Simulation summary

Compound & Symmetry & Case & Method & Remark & Result \\
\hline
InP (F-43m) with Se on 1.56% of the P sites (3.1×10²⁰ cm⁻³) & - & periodic array of neutral dopants, at the undoped r2SCAN+rVV10 lattice, no spin-orbit coupling & LAK on r2SCAN geometries & not checked against measurements; the sampled k-points may miss some valleys & Fermi level position above the CBM (pristine host, same electron density, compensating jellium) 0.728 eV \\
surface reaction Al(C$_2$H$_5$)F_ads → AlF_ads + C$_2$H$_5$_ads at the Al/Rh-terminated (110) surface of RhAl & - & - & harmonic transition-state theory on RPBE//rev-vdW-DF2 & - & base-10 logarithm of the forward reaction rate constant in s⁻¹ at 200 °C 4.1; base-10 logarithm of the forward reaction rate constant in s⁻¹ at 300 °C 5.6; base-10 logarithm of the forward reaction rate constant in s⁻¹ at 400 °C 6.6; log10 of the reverse rate constant in s⁻¹ at 300 °C, per site at unit coverages 7.5 \\
gaseous acnac⁺ & - & rearranged, cation of: the neutral radical of the 4-methylamino-3-penten-2-onato ligand & ωB97M-V//ωB97X-D3(BJ) & - & ground state multiplicity M 1 \\
polar orthorhombic (Pca21) HfO$_2$ with Gd on 6.25% of the cation sites and compensating vacancies on 1.56% of the O sites & - & (111) thin film under +3% biaxial strain, one quasirandom Hf$_{30}$Gd$_2$O$_{63}$ supercell & LDA & not checked against measurements & one third of the trace of the static dielectric tensor at fixed strain 26.9; ε$_{zz}$^S (static, z along the film normal) 24.9; mean optical dielectric constant 5.08; static relative permittivity ε$_r$ along the long axis a at constant strain 21.4; low-frequency dielectric constant along [010], clamped cell 28.4; ε$_{33}$^S (static, polar axis c) 30.9 \\
amorphous SiO$_2$ network & - & one HCl molecule, TS geometry at one supercell's bottleneck, ringed by 9 Si and 9 O atoms and centred 2.05 Å from the nearest atom of the empty host, with a closest H–O contact of 1.70 Å & r2SCAN+rVV10 & a learned potential made the glass & highest harmonic frequency of the guest (host atoms fixed) 2610 cm⁻¹; guest harm. vib. freq. (2nd highest, glass fixed) 620 cm⁻¹; 3rd largest harmonic wavenumber of the guest species with the host immobilized 370 cm⁻¹; harmonic wavenumber ν̃ of the 4th highest guest mode in a rigid glass matrix 290 cm⁻¹; harmonic wavenumber ν̃ of the 5th highest guest mode in a rigid glass matrix 170 cm⁻¹ \\
HfO2 & Pca21 & C migration by the interstitial mechanism, path: the lowest for long-range travel along one line, charge +4 & PBEsol & not checked against measurements & migration energy ΔE$_m$ 0.72 eV \\
reaction Ru(dmpd)* → Ru(CH3C(CH)CHC(CH2)CH3)* + H* on Ru(0001) & - & dmpd: 2,4-dimethylpentadienyl & harmonic transition-state theory on optB88-vdW//rev-vdW-DF2 & the same calculation in rev-vdW-DF2 missed its lab check on barriers & base-10 logarithm of the forward reaction rate constant in s⁻¹ at 200 °C 9.3; base-10 logarithm of the forward reaction rate constant in s⁻¹ at 300 °C 10.0; base-10 logarithm of the forward reaction rate constant in s⁻¹ at 400 °C 10.5; log10 of the reverse rate constant in s⁻¹ at 300 °C, per site at unit coverages 6.3 \\
molybdenum disilicide & I4/mmm & suspended 0.63 nm diameter [001]-oriented nanowire, wire stoichiometry Mo$_6$Si$_{12}$, 18 atoms in the 1D unit cell & PBEsol on rescaled r2SCAN geometries & - & g(E$_F$), electronic density of states per atom at the Fermi level 0.883 states/(eV atom) \\
surface reaction Ti(C$_6$H$_6$)(NH$_3$)_ads → Ti(C$_6$H$_6$)_ads + NH$_3$_ads at the N/Ti-terminated (100) surface of TiN & - & - & harmonic transition-state theory on r2SCAN+rVV10//rev-vdW-DF2 & the same calculation in rev-vdW-DF2 missed its lab check on barriers; the saddle has no imaginary mode on a rigid slab & base-10 logarithm of the forward reaction rate constant in s⁻¹ at 200 °C 9.6; base-10 logarithm of the forward reaction rate constant in s⁻¹ at 300 °C 10.1; base-10 logarithm of the forward reaction rate constant in s⁻¹ at 400 °C 10.5; log10 of the reverse rate constant in s⁻¹ at 300 °C, per site at unit coverages 10.5 \\
4H-silicon carbide & P6$_3$mc & sodium replacing carbon, 4H polytype, hexagonal C site, charge state +3, Na relaxed off-center, resembling a vacancy-interstitial pair, free-carrier scattering neglected, defect concentration 1×10²⁰ cm⁻³, directionally averaged & PBEsol (partly with r2SCAN force constants) + T-matrix and Boltzmann transport & the same calculation in r2SCAN missed its lab check on dopants that give free carriers; the defect's scattering is probably a little low; from a small supercell, whose images affect the defect strongly; rough, as a distortion around the defect is nearly unstable & κ$_L$ (300 K, defect IFC perturbation only) 129 W m-1 K-1 \\
HfN & Fm-3m & interstitial W & RPBE on r2SCAN geometries & not checked against measurements & impurity formation energy of W with μ_W = E$_{bulk}$(W) 10.99 eV \\
aqueous Si-O scission with H$_2$F$_3$⁻ as the etching species (Si(OSiH$_3$)$_2$F-OSiH$_3$ cluster for SiO$_2$) & - & extra explicit waters: 3, etchant: 1 M, mechanism: associative & r2SCAN-D4/SMD//B3LYP-D4 & this method missed its lab check & G$_{rel}$ of the reactant complex (RC) at 25 °C, with the infinitely separated reactants set to zero 24.8 kJ mol⁻¹; free energy of TS1 (Si–F formation with H transfer) relative to the isolated reactants at 25 °C 38.8 kJ mol⁻¹; Gibbs free energy of the intermediate (adduct) relative to the separated reactants at 25 °C 7.2 kJ mol⁻¹; G$_{rel}$ of the second TS (Si–O bond rupture with 2 H transfers, 25 °C, isolated reactants = 0) 44.8 kJ mol⁻¹; Gibbs free energy of the product complex relative to the separated reactants at 25 °C -2.2 kJ mol⁻¹ \\
amorphous In-Ga-Zn-O (In:Ga:Zn = 2:1:2) & - & In atom (bonded to 5 O; 3.86 Å from the defect) at an O vacancy (charge +2; the missing O was bonded to 2 In, 1 Ga and 1 Zn; nearest metals Zn at 1.9 Å, Ga at 2.0 Å, In at 2.4 Å, In at 2.6 Å and Ga at 3.3 Å) & r2SCAN & not checked against measurements; a learned potential made the glass; without the cell's charged background, about 0.2 eV higher per unit of positive charge; with the core hole its sign may differ & initial-state In 1s core-level shift (CLS) from the mean In binding energy in the defect-free film 0.28 eV; initial-state In 1s core-level shift (CLS) from the same atom's binding energy in the pristine structure 0.12 eV \\
amorphous In-Ga-Zn-O (In:Ga:Zn = 4:2:3) & - & In atom (neighbours O at 2.09, 2.18, 2.22, 2.27 and 2.43 Å; H at 1.80 Å; nearest metal In at 3.08 Å; 1.8 Å from the defect) at an O vacancy holding two H (charge +2; as one H on metal and a hydroxyl; the missing O was bonded to 3 In; nearest metals In at 2.1 Å, In at 2.5 Å, Zn at 2.8 Å, In at 2.9 Å and Zn at 3.4 Å) & LAK ΔSCF on r2SCAN geometries & not checked against measurements; a learned potential made the glass; without the cell's charged background, about 0.2 eV higher per unit of positive charge & core-electron binding energy shift ΔCEBE of In 3d from the In mean in the defect-free film 0.08 eV \\
amorphous InGaZnO4 of low density (5.53 g/cm³) & - & H atom (of a hydroxyl; nearest O at 0.973 and 2.01 Å; its O has Zn at 1.93 Å (which has 4 O), Zn at 1.98 Å (5 O)) at interstitial H (charge -1; as a hydroxyl; nearest metals Zn at 2.4 Å, Zn at 2.6 Å, In at 2.8 Å, Zn at 3.2 Å and In at 3.3 Å) & LAK on r2SCAN geometries & such values missed their lab check, which had only other elements; a learned potential made the glass; metals trap two of the electrons, and in HSE06 such forms are almost never as stable as charge +1 & ²H quadrupole coupling constant C_Q 0.272 MHz; EFG asymmetry parameter η 0.04 \\
Al(C$_2$H$_5$)$_3$Br* + TiBr$_3$* ⟶ Al(C$_2$H$_5$)$_2$Br* + Ti(C$_2$H$_5$)Br$_3$* step at the Al-terminated γ-TiAl (110) slab & - & - & harmonic transition-state theory on optB88-vdW//rev-vdW-DF2 & the same calculation in rev-vdW-DF2 missed its lab check on barriers & common logarithm of the rate constant of the forward reaction in s⁻¹ per site, at 200 °C and unit coverages 8.0; common logarithm of the rate constant of the forward reaction in s⁻¹ per site, at 300 °C and unit coverages 8.6; common logarithm of the rate constant of the forward reaction in s⁻¹ per site, at 400 °C and unit coverages 9.0; log10 of the reverse rate constant in s⁻¹ at 300 °C, per site at unit coverages 5.2 \\
an isolated pair of neutral V and Xe atoms & - & lowest electronic state found, classical scattering by the repulsive part of the potential, by centre-of-mass energy & scalar-relativistic r2SCAN & not checked against measurements & elastic momentum-transfer cross section Q$_m$ at 100 eV 4.84 Å²; elastic momentum-transfer cross section Q$_m$ at 300 eV 2.93 Å²; elastic momentum-transfer cross section Q$_m$ at 1000 eV 1.50 Å²; elastic momentum-transfer cross section Q$_m$ at 3000 eV 0.773 Å² \\
magnesium oxide & Fm$\bar{3}$m & nitrogen replacing oxygen next to an oxygen-site vacancy, ground-state configuration in each charge state & r2SCAN & not checked against measurements & (1−/0) acceptor level above the valence band 3.66 eV; rate of change with pressure of E$_T$ − E$_V$ for the (0/-1) level 8 meV/GPa; pressure coefficient of E$_C$ − ε(0/-1) 53 meV/GPa \\
polar orthorhombic (space group No. 29) ZrO$_2$ co-substituted with Al (3.12% of cation sites) and Sc (3.12% of cation sites) plus compensating O-site vacancies (1.56% of O sites) & - & stress-free, single Zr$_{30}$AlScO$_{63}$ special quasirandom structure, lowest-barrier path found without constraints for polarization reversal in 32 formula units & PBEsol & not checked against measurements & switching barrier E$_b$ 30.3 meV per formula unit \\
amorphous Si$_3$N$_4$ surface with 4.3 NH$_2$ and 4.3 NH groups per nm² & - & C atom (bonded to 3 H and N; C-N 1.46 Å) of intact adsorbed Zr(NMe2)4, at a coverage of 0.86/nm² & HSE06 ΔSCF on r2SCAN+rVV10 geometries & its lab check passed, but had no case like this; one small patch, and a learned potential made the glass; the surface is metastable, as it has a lower form; partly dissociated, with a bond stretched by over 18%; a bond of the surface opens & C 1s binding energy (referenced to the vacuum level of the adsorbate-free surface, calibrated to one measured line) 289.12 eV \\
180° polarization domain wall with (100) as its wall plane in ferroelectric tetragonal PbTiO$_3$ & - & held at its room-temperature lattice & PBEsol & not checked against measurements & γ$_{DW}$ 173.1 mJ/m²; activation energy per unit area for moving the entire domain wall one step 94.4 mJ/m²; ΔP across the domain wall 183.8 μC/cm2 \\
bimolecular gas-phase abstraction step SiH$_3$ + MoOF$_4$ → SiH$_3$F + MoOF$_3$ & - & - & CCSD(T)//ωB97X-D3(BJ) & the same calculation in ωB97M-V missed its lab check on transition metals' reaction enthalpies & enthalpy change of the reaction at 298 K -200.8 kJ mol⁻¹ \\
polar orthorhombic (Pca21) HfO$_2$ with Sc on 12.5% of the cation sites and compensating vacancies on 3.12% of the O sites & - & unstressed, one Hf$_{28}$Sc$_4$O$_{62}$ SQS, uniform polarization inversion, polar → tetragonal → reversed polar & r2SCAN+rVV10 & - & average volume per cation in the transition-state structure 32.84 Å³; theoretical band gap (at the transition state) 4.46 eV \\
surface reaction Al(CH$_3$)Cl_ads → Al(CH$_3$)_ads + Cl_ads on single-crystal W(110) & - & - & RPBE//rev-vdW-DF2 & a bond is so stretched that an adsorbate may be little more than its pieces & E$_a$ from the adsorbed reactant 0.01 eV \\